{"formula": "NbLaCa₂O₆", "sg": "R3", "xc": "DFT (r2SCAN)", "powder d [pm/V]": 4.09, "largest d with pump and harmonic polarised alike [pm/V]": 7.57, "Miller ratio [pm/V]": 0.131}
{"formula": "AlGaSbAs", "sg": "R3m", "case": "at 600 K", "xc": "r2SCAN+rVV10", "median free path (heat carriers) [nm]": 77, "median speed (heat carriers) [km/s]": 2.5, "median lifetime (heat carriers) [ps]": 32}
{"formula": "Ba4MgSi2N6", "sg": "Fddd", "case": "holes", "xc": "HSE06 + spin-orbit coupling", "highest power factor over relaxation time (300 K) [×10¹⁰ W/(m K² s)]": 22, "highest power factor over relaxation time (600 K) [×10¹⁰ W/(m K² s)]": 34, "highest power factor over relaxation time (900 K) [×10¹⁰ W/(m K² s)]": 36}
{"formula": "VCr₂Te₄", "sg": "C2/m", "xc": "DFT (PBEsol)", "plasma energy (carriers by spin, majority) [eV]": 1.8, "states at Fermi level (carriers by spin, majority) [per eV per atom]": 0.33, "electron phonon coupling lambda (carriers by spin, majority)": 0.85, "transport electron phonon coupling (carriers by spin, majority)": 0.88, "plasma energy (carriers by spin, minority) [eV]": 1.5, "states at Fermi level (carriers by spin, minority) [per eV per atom]": 0.22}